monoclinic HfO₂, space group P21/c, doped with erbium (6.25% of cation sites) and containing 1.56% compensating oxygen vacancies (epitaxially strained to the (111) plane of the polar phase at 0% biaxial strain, in its own lowest-energy orientation, single Hf₃₀Er₂O₆₃ SQS) was studied in LDA (remark: not checked against measurements; the monoclinic phase is strongly distorted), where its energy relative to the polar orthorhombic Pca2_1 film equals 53.0 meV per formula unit.
monoclinic Hf₀.₅Zr₀.₅O₂, space group P21/c, doped with zinc (3.12% of cation sites) and containing 1.56% compensating oxygen vacancies (epitaxially strained to the (111) plane of the polar phase at 0% biaxial strain, in its own lowest-energy orientation, single Zr₁₆Hf₁₅ZnO₆₃ SQS) was studied in HSE06 on r2SCAN+rVV10 geometries (remark: not checked against measurements; the monoclinic phase is strongly distorted), where its energy relative to the polar orthorhombic Pca2_1 film equals 14.0 meV per formula unit.
Within HSE06 on r2SCAN+rVV10 geometries, monoclinic Hf₀.₅Zr₀.₅O₂, space group P21/c, doped with scandium (12.5% of cation sites) and containing 3.12% compensating oxygen vacancies (epitaxially strained to the (001) plane of the polar phase at -2% biaxial strain, in its own lowest-energy orientation, single Hf₁₄Zr₁₄Sc₄O₆₂ SQS) (remark: not checked against measurements; the polar phase is strongly distorted) is found to have an energy relative to the polar orthorhombic Pca2_1 film of -35.1 meV per formula unit.
Within LDA, tetragonal (P42/nmc) HfO2 with Y on 6.25% of the cation sites and compensating vacancies on 1.56% of the O sites (clamped to the polar phase's (001) plane at +3% biaxial strain, in its own lowest orientation, one quasi-random Hf30Y2O63 cell) (remark: the same calculation in r2SCAN+rVV10 missed its lab check; the tetragonal cell is distorted, and is tetragonal only on average) is found to have an energy relative to the polar orthorhombic Pca2_1 film of 5.2 meV per formula unit.
Within PBEsol, La:HfO₂ in the antipolar Pbca phase, 6.25 cation% La, with compensating V_O on 1.56% of O sites (epitaxially strained to the (001) plane of the polar phase at -2% biaxial strain, in its own lowest-energy orientation, single Hf₃₀La₂O₆₃ SQS) (remark: not checked against measurements) is found to have an energy relative to the polar orthorhombic Pca2_1 film of -36.5 meV per formula unit.